Formula, System, Method, Remark, Result
Ga_Al centre near the interface of Al2O3-capped Al0.25Ga0.75N(0001), "a-Al2O3/Al0.25Ga0.75N(0001) Ga-face, interface 1, 1.7 Å into the a-Al2O3, site bonded to 5 O", TASK, one site in one model; one charge is only metastable; the same calculation in HSE06 missed its lab check, "ε(0/-1) − E_VBM, Al0.25Ga0.75N 4.57 eV; ε(0/-2) − E_VBM, Al0.25Ga0.75N 3.95 eV"
polar Pca2₁ HfO2 containing Mg on 6.25% of cation sites together with compensating O-site vacancies on 3.12% of O sites, "(111) thin film, in-plane biaxial strain +2%, one Hf30Mg2O62 quasirandom supercell, homogeneous ferroelectric switching along the Pbcm path in which O²⁻ penetrates the cation planes", LDA, not checked against measurements, switching barrier Eb 181.7 meV per formula unit; E_reversed − E_initial (dopants fixed in place) 25.2 meV per formula unit; Psp (half the switching charge along c) 71.8 μC/cm²
amorphous Si3N4 with surface NH2 (4.3 nm⁻²) and NH (4.3 nm⁻²), "band of the bend of NH bonded to two Si (mixed with the antisymmetric Si-N stretch of NH bonded to two Si; the higher in wavenumber of 2 such; one mode per cell) at the reacting site before the step N-H* + Hf(NMe2)4 → N-Hf(NMe2)3* + HNMe2, in-plane cell area of 1.2 nm²", r²SCAN+rVV10, "not checked against measurements; one small patch, and a learned potential made the glass", IR intensity per cell from the dynamic dipole normal to the surface 6.0 km/mol
gas-phase reaction of Hf(N(CH3)2)4 with SiH2Cl2 to form Hf(N(CH3)2)3(SiHCl2) and HN(CH3)2, -, PW6B95-D3(BJ)//ωB97X-D3(BJ), not checked against measurements, H(products) − H(reactants) at 298 K 52.4 kJ/mol